Calculated properties

vacuum-separated HfO2 (111) slab containing 3 cation planes and constructed from the non-centrosymmetric orthorhombic structure (space group Pca2_1), polarization along c, 1 F⁻ adsorbed on the positive surface and 1 O replaced by F on the negative surface per 45 Å² cell
functional: LDA on r2SCAN+rVV10 geometries
remark: not checked against measurements
specific surface energy (mean of both faces, relative to the crystal and free HF and H2O at 0 K): 1.04 J/m²
formation energy relative to bulk monoclinic P21/c and gas-phase HF and H2O at 0 K: 536.6 meV per cation
E(parent bulk) − E(monoclinic P21/c bulk): 48.6 meV per cation
formation energy per surface charge pair from the bare film and HF, with H2O as byproduct (negative values are favorable): -3.050 eV
E_vac at the face with positive polarisation charge referenced to E_vac at the face with negative polarisation charge: 0.49 eV

vacuum-separated ZrO2 (001) slab containing 8 cation planes and constructed from the non-centrosymmetric orthorhombic structure (space group Pca2_1), polar axis [001], coverage of 2 H2O per 27 Å² on each face, with 1 H⁺ per 27 Å² shifted from the positive face to the negative face
functional: PBEsol on r2SCAN+rVV10 geometries
remark: not checked against measurements
specific surface energy (mean of both faces, relative to the crystal and free H2O at 0 K): -0.29 J/m²
energy with respect to the bulk monoclinic (P21/c) phase and isolated H2O at 0 K: -7.6 meV per cation
E(parent bulk) − E(monoclinic P21/c bulk): 52.3 meV per cation

unsupported 6-cation-layer slab model of the (11-20) surface of α-Al2O3 (corundum, R-3c), indices referred to a 4.8 × 4.8 × 13.0 Å cell, 1 O adsorbed as peroxide per 36 Å² surface cell on each side
functional: one-shot HSE06 on r2SCAN+rVV10 orbitals and geometries
remark: not checked against measurements
specific surface energy (mean of both faces, relative to the crystal and free O2 at 0 K): 2.30 J/m²
energy with respect to the bulk α phase (corundum, R-3c) and gas-phase O2 at 0 K: 424.5 meV per cation
adsorption energy per O atom as peroxide, relative to the bare film and O2 (negative if favorable): 0.376 eV
ionisation potential shift relative to the clean slab (measured from the bulk valence band maximum, averaged over the two faces): 0.14 eV

free-standing (01-11) film of 6 cation layers cut from hexagonal (P-3m1) La2O3, indexed with a = 3.9 Å, b = 3.9 Å, c = 6.1 Å, (2×1) slab, each surface with 5 adsorbed HF per 55 Å²
functional: PBEsol on r2SCAN+rVV10 geometries
remark: not checked against measurements
specific surface energy (mean of both faces, relative to the crystal and free HF at 0 K): -1.80 J/m²
energy relative to the bulk hexagonal (P-3m1) phase and free HF at 0 K: -511.3 meV per cation
[E(slab + n HF) − E(bare slab) − n E(HF)]/n: -1.719 eV